Simulation summary

CuWO3F2 (P2_1/m, no. 11) was studied in r²SCAN+U, where its magnetic moment equals 0.00 μB/atom. Within r²SCAN+U, CaCoSi2O6 pyroxene is found to have a magnetic moment of 0.00 μB/atom. ordered Mg2In2.5Ga0.5 (P-1, no. 2) was studied in r²SCAN, where its magnetic moment equals 0.00 μB/atom. GeSbTe3 (R3m, no. 160) was studied in optB86b-vdW, where its magnetic moment equals 0.00 μB/atom.